DFT results

With r²SCAN+U+rVV10, we obtain for MoB2O6 in P2/c a magnetic moment of 0.00 μB/atom. Calculations on LuScAs2 in R-3m, #166 with r2SCAN yield a magnetic moment of 0.00 μB/atom. With r2SCAN, we obtain for RhTaO4 in Pnc2, #30 a magnetic moment of 0.00 μB/atom. Calculations on Na3Pt5 in P4/mmm, #123 with r2SCAN yield a magnetic moment of 0.00 μB/atom. Calculations on CsSeH in Pnna with HSE06 yield a magnetic moment of 0.00 μB/atom. Calculations on Tl3Sc5O12 in P1 with r2SCAN yield a magnetic moment of 0.00 μB/atom. With r2SCAN, we obtain for CaAu2Zr3O8 in P-3m1, #164 a magnetic moment of 0.00 μB/atom. With PBEsol, we obtain for UHf3C4 in Pm-3m, #221 a magnetic moment of 0.00 μB/atom. Calculations on CaCo7Si3 in I4/mmm with r2SCAN (remark: the magnetic order is undecided) yield a magnetic moment of 0.04 μB/atom. With r2SCAN, we obtain for Ti3Os2C2 in R-3m, #166 a magnetic moment of 0.00 μB/atom. Calculations on TaAu2 in I4/mmm with revTPSS yield a magnetic moment of 0.00 μB/atom. Calculations on Sc4SiN3 in P63/mmc with r2SCAN yield a magnetic moment of 0.00 μB/atom.